Simulation summary

[CCSD(T)//ωB97X-D3(BJ)] gaseous CaBr, name: calcium monobromide (remark: not checked against measurements): vertical ionization potential = 6.06 eV, IP_ad = 6.03 eV, electron affinity at the fixed neutral geometry = 1.28 eV, EA_adiab = 1.36 eV, vertical detachment energy of the anion = 1.36 eV
[RPBE//r²SCAN+rVV10] Co(0001), with a full layer of H in fcc hollows, reaction BuSH → SH* + C4H9* (BuSH = butanethiol), 0.84 nm² cell (remark: r2SCAN+rVV10 missed its lab check on barriers): activation barrier from the adsorbed state = 2.29 eV, ETS relative to the separated reactants = 2.60 eV
[transition-state theory on rev-vdW-DF2//r²SCAN+rVV10] clean TiN(100) surface, reaction Hf(NMe2)4 → C8H23HfN4* + H* (by C-H scission, on the surface's metal atoms; Hf(NMe2)4 = tetrakis(dimethylamido)hafnium) at a full inhibitor layer of butanethiol (bound by BuSH → C4H9S* + ½ H2; 5.6 per nm²), less one molecule per cell,, 1.78 nm² cell, gas at 10 Pa (remark: not checked against measurements; from a constrained structure, not a true saddle; its electronic state is in doubt; the reference layer relaxed to a lower form; with estimated vibrations): log10[k(250 °C)/s⁻¹] for the adsorbed precursor state reacting = -25.2
[r²SCAN+rVV10] a-SiO2 with 4.1 OH/nm², etch step (*O)2SiF2 + HF(g) + H2O(g) → (*O)SiF3 + *OH + H2O(g) (HF breaking the Si-O back bond, with H2O as the proton's relay), at a site where one Si atom starts bonded to F at 1.58, F at 1.58, O at 1.59, O at 1.61 Å, 1.45 nm² cell (remark: this method missed its lab check on barriers; a better way to the gas may need less; one patch of a glass that a learned potential made; one site of one small amorphous model; the reference surface relaxed to a lower form; the surface is metastable, as it has a lower form): effective activation energy Ea,eff (largest uphill climb from any state to a later one, desorption included) = 0.99 eV